Calculated properties

1. GeIn2Pd5 (#55): r2SCAN meta-GGA V/N 16.2 Å3/atom
2. Ag3CrSe4 (#215): r2SCAN+rVV10 E_form -0.14 eV/atom
3. Ho2Fe2O7 (Fd-3m): r2SCAN+U L* 47, redness (a*) 3, b* -17, metric chroma C*_ab 18
4. Cs2KAl3F12 (R-3m): r2SCAN meta-GGA in-plane (ab) electron effective mass 0.48 m₀, electron effective mass along [001] 0.54 m₀